Computed values

r2SCAN+rVV10 predicts that Sn₁₆ICl₈F₅₅ (space group Pm, monoclinic) has a magnetic moment of 0.0 μ_B/atom.
HSE06 predicts that anti-Ruddlesden–Popper Ba₄As₂O has a magnetic moment of 0.0 μ_B/atom.
HSEsol predicts that ordered ZrI₁.₂₅Br₀.₇₅ (space group Cm, monoclinic) has a magnetic moment of 0.0 μ_B/atom.
r²SCAN gives intermetallic La₂Rh₃Sn₅ (space group Ibam, orthorhombic) a magnetic moment of 0.0 μ_B/atom.
r²SCAN gives the lithium tungsten technetium oxide Li₂WTcO₆ (space group R3, rhombohedral) a magnetic moment of 0.0 μ_B/atom.
GGA-PBE gives Dy3Cu3Sb4 (space group I-43d) (remark: 4f moments left out) a magnetic moment of 0.0 μ_B/atom.
PBE+U gives Mn5Nb2O12 (space group R-3) a magnetic moment of 0.0 μ_B/atom.
r2SCAN+rVV10 gives NiFe2TiO6 (space group R-3) a magnetic moment of 0.0 μ_B/atom.
r²SCAN gives intermetallic KSr₂Tl (space group Fm3̄m, cubic) a magnetic moment of 0.0 μ_B/atom.
r²SCAN predicts that intermetallic Re₂CoRu (space group Pmm2, orthorhombic) has a magnetic moment of 0.0 μ_B/atom.
r²SCAN gives CsOsF6 (space group F-43m) a magnetic moment of 0.4 μ_B/atom.
GGA-PBE predicts that the tantalum tungsten osmium boride Ta₄WOsB₄ (space group P4/mnc, tetragonal) has a magnetic moment of 0.0 μ_B/atom.
r²SCAN predicts that intermetallic CaPtGa (space group Pnma, orthorhombic) has a magnetic moment of 0.0 μ_B/atom.
r2SCAN+U gives NaTl2CeF6 (space group Fm-3m) (remark: the magnetic order is undecided) a magnetic moment of 0.1 μ_B/atom.
r2SCAN+rVV10 predicts that PbLaO₂Cl (space group Cmcm, orthorhombic) has a magnetic moment of 0.0 μ_B/atom.
r²SCAN gives the cesium palladium sulfide Cs₃Pd₆S₈ (space group Amm2, orthorhombic) a magnetic moment of 0.1 μ_B/atom.